silica (space group Pnma), P = 8 GPa by rigid-ion Morse (force field) (remark: doubtful: it includes the strain energy of another functional's geometry) → enthalpy with the Ibam phase taken as zero -491.1 meV/atom